With optB88-vdW, we obtain for HfGeO4 (P2/c) an energy of formation of -2.66 eV/atom. Calculations on α-LiErO2 with SevenNet-l3i5+D3(BJ) (machine-learned potential) yield an energy of formation of -3.06 eV/atom. Calculations on alpha-PbO2-type SnO2 (Pbcn) with PBE+D3 (remark: doubtful: it includes the strain energy of another functional's geometry) yield an energy of formation of -1.47 eV/atom. In experiments on SnO2 (P42/mnm), the formation enthalpy is -577.6 kJ/mol (298 K). Calculations on Mg3Cd2ZnSe6 (Cm) with GGA-PBEsol yield an energy of formation of -0.89 eV/atom.